Computed values

* 4H-SiC (P63mc), B on Si's site next to F on C's site, 4H polytype, charge +1, spin 1/2, on the hexagonal site of Si and the quasi-cubic site of C, about C1 symmetry, nucleus: B with 3 C at 1.63 to 1.64 Å, part of the defect, 3.68 Å from the atom with the most spin: PBEsol on HSE06 geometries (remark: this charge is never the stable one) a$_{iso}$(¹¹B) 6.60 MHz, b(¹¹B) (A∥ = a + 2b) 4.07 MHz, ¹¹B nuclear quadrupole coupling eQV_zz/h 3.66 MHz, net spin within the atom's Voronoi cell 0.061 electrons
* Si(OEt)4 adsorbed on a free monolayer of MoS2, with one top S in 16 missing, molecularly adsorbed at 0.72 per nm²: r²SCAN+rVV10 deformation energy of the substrate 0.00 eV, adsorbate distortion energy 0.01 eV, E$_{int}$ between the deformed adsorbate and surface -0.77 eV, E$_{ads}$,nl (nonlocal dispersion part of the adsorption energy) -0.59 eV